First-principles data

[HSE06+D3(BJ)] IrPS3Se (P-1): calculated max. energy gap near E_F = 2.319 eV, calculated energy of the lowest unoccupied state relative to the highest occupied state = 2.319 eV
[DFT (PBEsol)] CoPt, (001) slab, about 7 Å thick, with Rh for the outermost Pt (remark: doubtful): density of electronic states g(E) within roughly 0.2 eV on either side of the Fermi level = 1.570 states/eV per atom
[rVV10] InAlTe2S (Cm): highest zone-center phonon frequency of the computed cell = 404.5 cm⁻¹, formation energy referenced to the Cmc21 phases of InAlS3 and InAlTe3 = 52.30 meV per atom
[HSEsol] In3GaAl2N6 (C2), (100) surface, 14.9 Å film: calculated electronic band gap = 1.91 eV